Calculated properties

[rev-vdW-DF2] bis(cyclopentadienyl)ruthenium adsorbed on a bare Ir(111) slab, coverage 0.98 per nm², reacted: split into RuC10H8 (on Ir) and 2 × H (on Ir), 2 C-H bonds opened (remark: the same calculation in r2SCAN+rVV10 missed its lab check; other products may be lower): reactive adsorption energy E_ads vs. gas-phase adsorbate (more negative = stronger binding) = -2.20 eV